{"formula": "(101) surface of α-cristobalite SiO2 with 4.9 Q³ silanols/nm²", "case": "band of the skeletal bend at CH bonded to two C and Ru (mixed with the bend of CH bonded to two C and Ru; skeletal bend at Ru bonded to five C and two O; the higher in wavenumber of 2 such; one mode per cell) at the reacting site before the step O-Ru(C5H5)* + H2O + H2O → O-Ru(OH)* + CpH + H2O (earlier: RuCp2 binds at O-H and loses Cp as CpH), 1.6 nm² cell", "xc": "r2SCAN+rVV10", "share of the named motion in the band [%]": 50}